DD-RSH-CAM predicts that Co replacing Ge (CoGe) in zinc blende GeSi (remark: less sure for a partly filled d or f shell; a charge may not be stable; this method missed its lab check) has a transition level above valence band (-1/-2) of 0.82 eV and a transition level below conduction band (-1/-2) of 0.19 eV. r²SCAN with HSE06 band edges predicts that Pt on C's site in C in Fd-3m (remark: spin-orbit coupling matters here, and is left out; less sure for a partly filled d or f shell; the host's gap may be too narrow) has a transition level above valence band (+1/0) of 2.64 eV and a transition level below conduction band (+1/0) of 2.66 eV. HISS predicts that N replacing O (NO) in monoclinic Ga$_2$O$_3$ (3-fold Ga-coordinated O site, mean distance 1.91 Å, total magnetic moment 0 μB for q = +3 and 1 μB for q = +2, metastable configuration for q = +3) (remark: one charge is never the lowest (negative U); a lower electronic state was found; this method missed its lab check) has a transition level above valence band (+3/+2) of 1.18 eV and a transition level below conduction band (+3/+2) of 4.21 eV. r²SCAN with HSE06 band edges predicts that interstitial Fe in GaAl7N8 in Cm (an ordered alloy) (remark: a lower state may be missing; less sure for a partly filled d or f shell; an unsure finite-size correction; the host's gap may be too narrow) has a transition level above valence band (+3/+2) of 0.48 eV and a transition level below conduction band (+3/+2) of 4.75 eV. HSE06 hybrid DFT gives a pair made of P replacing Si and B replacing Si (PSi–BSi) in alpha-quartz SiO$_2$ in P3$_2$21 (lowest-energy configuration for each charge state) (remark: its two charges lie on unlike sites or axes; not checked against measurements) a transition level above valence band (+1/0) of 0.67 eV, a pressure coefficient of the transition level's height above the valence band (+1/0) of 90 meV/GPa and a pressure coefficient of the transition level's depth below the conduction band (+1/0) of 15 meV/GPa. PBEsol on r²SCAN geometries predicts that an additional molybdenum atom in the amorphous La$_2$O$_3$ matrix (mean of per-cell minimum-energy sites) (remark: not checked against measurements; a learned potential made the glass; this method may prefer other sites) has a transition level above valence band (+6/+5) of 1.54 eV, a transition level above valence band (+5/+4) of 1.93 eV and a transition level above valence band (+4/+3) of 2.17 eV. r²SCAN with HSE06 band edges predicts that C replacing Zn (CZn) in cubic ZnSe (remark: the host's gap may be too narrow) has a transition level above valence band (+2/+1) of 0.64 eV, a transition level below conduction band (+2/+1) of 1.78 eV, a transition level above valence band (+1/0) of 1.19 eV, a transition level below conduction band (+1/0) of 1.23 eV, a transition level above valence band (0/-1) of 1.90 eV and a transition level below conduction band (0/-1) of 0.52 eV. HSE06 hybrid DFT predicts that Fe adatom on free-standing monolayer black phosphorus (remark: the same atoms are lower as another defect; such values missed their lab check) has a transition level above valence band (+1/0) of 0.64 eV, a transition level below conduction band (+1/0) of 0.95 eV and a transition level relative to the vacuum level (+1/0) of -4.82 eV. DD-RSH-CAM predicts that Ta on Ge's site in alpha-GeTe in R3m (remark: spin-orbit coupling matters here, and is left out; less sure for a partly filled d or f shell; a charge may not be stable; this method missed its lab check) has a transition level above valence band (+3/+1) of 0.02 eV and a transition level below conduction band (+3/+1) of 0.52 eV. G₀W₀@r²SCAN + r²SCAN relaxation energies predicts that Li replacing Si (LiSi) in beta-Si$_3$N$_4$ in P6$_3$/m (remark: an unsure finite-size correction; the host's gap may be too narrow; not converged with the cell's size; not checked against measurements) has a transition level above valence band (-2/-3) of 2.50 eV. r2SCAN meta-GGA predicts that Cu interstitial in amorphous SiBCN with an H content of 8% (mean of per-cell minimum-energy sites) (remark: not checked against measurements; the glass is a bond-switching model; the guest binds to a flaw of the glass in some cells; a charge between them is left out, as it didn't stay on the guest) has a transition level above valence band (+1/-1) of 0.93 eV. r2SCAN meta-GGA gives the W interstitial (W$_{\mathrm{i}}$) in α-GaN (lowest-energy configuration for each charge state) (remark: not checked against measurements) a transition level above valence band (+3/+2) of 1.16 eV, a pressure coefficient of the transition level's height above the valence band (+3/+2) of 9 meV/GPa and a pressure coefficient of the transition level's depth below the conduction band (+3/+2) of 27 meV/GPa. DD-RSH-CAM gives Re replacing Al (ReAl) in wurtzite AlN (remark: spin-orbit coupling matters here, and is left out; less sure for a partly filled d or f shell; a charge may not be stable) a transition level above valence band (-2/-3) of 6.31 eV and a transition level below conduction band (-2/-3) of 0.09 eV. HISS predicts that a pair made of a Si self-interstitial and a Sn substitutional (Si$_{\mathrm{i}}$–Sn$_{\mathrm{Si}}$) in diamond cubic Si in Fd$\bar{3}$m (spin magnetic moments of 1 and 0 μB in charge states +1 and 0, respectively, metastable in charge state +1) (remark: one charge is never the lowest (negative U); it has rearranged away from the named sites; the pair isn't bound at some charges; this method missed its lab check) has a transition level above valence band (+1/0) of 0.87 eV and a transition level below conduction band (+1/0) of 0.55 eV. HSE06 hybrid DFT predicts that an adatom of Ti on free-standing monolayer PdS2 (pentagonal) (remark: such values missed their lab check) has a transition level above valence band (+1/0) of -0.17 eV, a transition level below conduction band (+1/0) of 2.36 eV, a transition level relative to the vacuum level (+1/0) of -6.37 eV, a transition level above valence band (0/-1) of 1.77 eV, a transition level below conduction band (0/-1) of 0.42 eV and a transition level relative to the vacuum level (0/-1) of -4.44 eV. HISS gives Si replacing Zr (SiZr) in monoclinic ZrO$_2$ in P2$_1$/c (spin magnetic moments of 0 and 1 μB in charge states 0 and -1, respectively, metastable in charge state 0) (remark: this method missed its lab check) a transition level above valence band (0/-1) of 5.05 eV and a transition level below conduction band (0/-1) of 1.09 eV. G₀W₀@r²SCAN + r²SCAN+rVV10 relaxation energies predicts that the Cl interstitial (Cl$_{\mathrm{i}}$) in zinc blende InP (remark: a lower state may be missing; not converged with the cell's size; not checked against measurements) has a transition level above valence band (+1/-1) of 1.00 eV. DD-RSH-CAM gives the Ta interstitial (Ta$_{\mathrm{i}}$) in zinc blende AlAs in F$\bar{4}$3m (remark: a lower state may be missing; spin-orbit coupling matters here, and is left out; less sure for a partly filled d or f shell; a charge may not be stable; this method missed its lab check) a transition level above valence band (0/-1) of 2.14 eV and a transition level below conduction band (0/-1) of 0.09 eV. HSE06 hybrid DFT gives Cl replacing O (ClO) in B-Nb$_2$O$_5$ in C2/c (8f site, 2-fold Nb coordination, ⟨d⟩ = 1.94 Å) (remark: the host's gap is unsure; this method missed its lab check) a transition level above valence band (+1/0) of 3.61 eV and a transition level below conduction band (+1/0) of 0.56 eV. r²SCAN+rVV10 gives Mo-site Mg in free-standing 2H-MoS$_2$ single layer (remark: such values missed their lab check) a transition level above valence band (+1/0) of -0.03 eV, a transition level below conduction band (+1/0) of 1.80 eV, a transition level relative to the vacuum level (+1/0) of -6.19 eV, a transition level above valence band (0/-1) of 0.93 eV, a transition level below conduction band (0/-1) of 0.84 eV and a transition level relative to the vacuum level (0/-1) of -5.23 eV. HSE06 hybrid DFT predicts that Cl on P's site in zinc-blende GaP in F-43m (in its lowest form at each charge) (remark: not checked against measurements) has a transition level above valence band (+2/0) of 1.55 eV, a pressure coefficient of the transition level's height above the valence band (+2/0) of -26 meV/GPa and a pressure coefficient of the transition level's depth below the conduction band (+2/0) of 5 meV/GPa. r2SCAN meta-GGA predicts that a Hf self-interstitial (Hf$_{\mathrm{i}}$) in monoclinic HfO$_2$ (spin magnetic moments of 1 and 0 μB in charge states +1 and 0, respectively, metastable in charge state 0) (remark: this method missed its lab check) has a transition level above valence band (+1/0) of 3.91 eV and a transition level below conduction band (+1/0) of 0.68 eV. DD-PBE0 on r²SCAN geometries predicts that an added Al atom in a-SiCN:H (H content 39 at.%) (mean of per-cell minimum-energy sites) (remark: not checked against measurements; the glass is a bond-switching model) has a transition level above valence band (+3/+1) of 0.88 eV. r²SCAN+rVV10 on r²SCAN geometries predicts that an extra Ru atom in amorphous Hf2Si2O5N2 (mean over cells' lowest sites) (remark: not checked against measurements; a learned potential made the glass) has a transition level above valence band (+4/+3) of 0.15 eV, a transition level above valence band (+3/+2) of 0.67 eV and a transition level above valence band (+2/+1) of 1.38 eV. r²SCAN+rVV10 + SOC gives Se interstitial impurity inside a free-standing trigonal-prismatic (2H) MoSe$_2$ monolayer (remark: the same atoms are lower as another defect; such values missed their lab check) a transition level above valence band (0/-1) of 1.50 eV, a transition level below conduction band (0/-1) of -0.04 eV and a transition level relative to the vacuum level (0/-1) of -3.98 eV. G₀W₀@r²SCAN + r²SCAN relaxation energies gives Pd replacing Al (PdAl) in alpha-Al$_2$O$_3$ in R$\bar{3}$c (remark: less sure for a partly filled d or f shell; an unsure finite-size correction; the host's gap may be too narrow; not converged with the cell's size; not checked against measurements) a transition level above valence band (-2/-3) of 7.62 eV. DD-RSH-CAM gives Na replacing Cd (NaCd) in greenockite (CdS) (remark: this method missed its lab check) a transition level above valence band (+1/-1) of 0.66 eV and a transition level below conduction band (+1/-1) of 2.15 eV. HSE06 hybrid DFT predicts that Re on Si's site in Si2ON2 in Cmc21 (remark: spin-orbit coupling matters here, and is left out; less sure for a partly filled d or f shell; the host's gap may be too narrow) has a transition level above valence band (+2/+1) of 0.91 eV, a transition level below conduction band (+2/+1) of 5.68 eV, a transition level above valence band (+1/0) of 2.70 eV, a transition level below conduction band (+1/0) of 3.89 eV, a transition level above valence band (0/-1) of 4.50 eV and a transition level below conduction band (0/-1) of 2.10 eV. r²SCAN+rVV10 gives an adatom of H on free-standing monolayer SnO (remark: one charge is never the lowest in HSE06 (negative U); such values missed their lab check) a transition level above valence band (+1/0) of 1.91 eV, a transition level below conduction band (+1/0) of 1.51 eV, a transition level relative to the vacuum level (+1/0) of -3.94 eV, a transition level above valence band (0/-1) of 1.63 eV, a transition level below conduction band (0/-1) of 1.78 eV and a transition level relative to the vacuum level (0/-1) of -4.22 eV. HSE06 + a hydrogenic model with r²SCAN's band mass predicts that Si replacing In (SiIn) in cubic In$_2$O$_3$ (substitutional site 8a, coordination number 6 with O ligands, mean bond length at the site 2.18 Å) (remark: the host's gap may be too narrow; this method missed its lab check) has a transition level above valence band (+1/0) of 2.58 eV and a transition level below conduction band (+1/0) of 0.03 eV. r²SCAN with HSE06 band edges predicts that Zn replacing Ca (ZnCa) in CaF$_2$ in Fm$\bar{3}$m (remark: the host's gap may be too narrow; the carriers probably lie mostly on the host's atoms) has a transition level above valence band (0/-2) of 7.68 eV and a transition level below conduction band (0/-2) of 1.76 eV. G₀W₀@r²SCAN + r²SCAN relaxation energies gives Na replacing C (NaC) in 3C-SiC (remark: an unsure finite-size correction; not converged with the cell's size; not checked against measurements) a transition level above valence band (+3/+2) of 1.03 eV.